Computed values

high-temperature tetragonal NbO5P, temperature: 600 / PBEsol / phonon thermal conductivity κ_ph in the best heat-conducting direction at 600 K (Boltzmann transport, PBEsol functional) 6.23 W m-1 K-1 / average lattice thermal conductivity of the isotopically pure crystal at 600 K (BTE, PBEsol) 5.83 W m-1 K-1 / 4ph share of the total scattering rate of heat-carrying phonons in a PBEsol phonon BTE calculation at 600 K 22 % / PBEsol BTE phonon MFP at 50% thermal conductivity accumulation at 600 K 8.0 nm
thorite (O4SiTh), temperature: 600 / PBEsol / phonon thermal conductivity κ_ph in the best heat-conducting direction at 600 K (Boltzmann transport, PBEsol functional) 8.00 W m-1 K-1 / average lattice thermal conductivity of the isotopically pure crystal at 600 K (BTE, PBEsol) 7.07 W m-1 K-1 / 4ph share of the total scattering rate of heat-carrying phonons in a PBEsol phonon BTE calculation at 600 K 9 % / PBEsol BTE phonon MFP at 50% thermal conductivity accumulation at 600 K 39.7 nm